a free-standing (110) film of 6 cation layers cut from rutile (P42/mnm) GeO2, 2×1 cell, bare by r2SCAN+rVV10 (remark: not checked against measurements) => avg. bond length of surface O (CN = 2) 1.79 Å, mean net Bader charge of surface O coordinated to 2 metal atoms -1.21 e, avg. bond length of surface O (CN = 3) 1.91 Å, mean net Bader charge of surface O coordinated to 3 metal atoms -1.27 e